According to MACE-MPA-0 (machine-learned potential), the Co-Pd-Ni compound Co<sub>3</sub>Pd<sub>2</sub>Ni<sub>3</sub> (Pm, monoclinic) has a shear modulus (Hill average) of 79.89 GPa, a Young's modulus (Hill average) of 210.3 GPa, a Poisson's ratio (Hill average) of 0.317, a longitudinal speed of sound in a polycrystal of 5.566 km/s, a transverse speed of sound in a polycrystal of 2.884 km/s and an elastic Debye temperature of 417.2 K.
At the r²SCAN level, Hf2ZrTiO8 (I-42m) shows a lattice constant a of 5.010 Å, a lattice constant c of 10.41 Å, a density of 7.932 g/cm³, a mean distance to the nearest neighbour of 1.972 Å, a shortest distance from Ti to its first shell of neighbours of 1.856 Å and a longest distance from Ti to its first shell of neighbours of 1.856 Å.
In experiments on SnSSe (P-3m1), a = 3.716 Å (CdI2 type (C6)). According to PBE+D3(BJ), SnSSe (P-3m1, trigonal) has a lattice constant a of 3.749 Å, a lattice constant c of 11.79 Å, a density of 5.319 g/cm³ and a mean distance to the nearest neighbour of 2.653 Å.
According to SevenNet-0 (machine-learned potential), Na<sub>3</sub>GaF<sub>6</sub> (sodium gallium fluoride) (Fm-3m, cubic) has a volume of 14 Å³ per atom.